Within HISS, a C vacancy with added 3 H near the interface of SiO2 on the polar faces of 4H-SiC (3.8 Å deep in 4H-SiC, interface 1, Si-face (0001) 4H-SiC/SiO2) (remark: one site in one model; the same calculation in HSE06 missed its lab check) is found to have a +3/+1 CTL referenced to the 4H-SiC VBM of 0.14 eV, a +1/0 CTL referenced to the 4H-SiC VBM of 2.36 eV and a 0/-1 CTL referenced to the 4H-SiC VBM of 2.99 eV.